DFT results

compound; space group; functional; result
Mg2SeS; I-42d; r2SCAN+SOC; "ΔSO 0.26 eV; valence-band spin splitting Δv 0.00 meV; spin-splitting energy ΔE (CB) 0.00 meV"
Ag3BiF6; P21/c; r²SCAN; "Ag 4d orbital occupancy per atom 9.9; band center ε_4d − E_VBM of occupied Ag states -1.24 eV; Bi 6s orbital occupancy per atom 1.9; band center ε_6s − E_VBM of occupied Bi states -8.45 eV; Bi 6p orbital occupancy per atom 1.0; band center ε_6p − E_VBM of occupied Bi states -5.37 eV"
Ir2Ba2Si2B; C2/m, monoclinic; r²SCAN; "elastic tensor component C44 35.5 GPa; elastic tensor component C55 29.6 GPa; elastic tensor component C66 29.0 GPa; elastic tensor component C15 2.3 GPa; elastic tensor component C25 7.2 GPa; elastic tensor component C35 -9.8 GPa"
HfTl2I2Br4; C2/m, monoclinic; r2SCAN+rVV10; "⟨V_Bader⟩(Tl) 32.6 Å3; ⟨V_Bader⟩(Hf) 12.8 Å3; ⟨V_Bader⟩(I) 43.8 Å3; ⟨V_Bader⟩(Br) 35.5 Å3"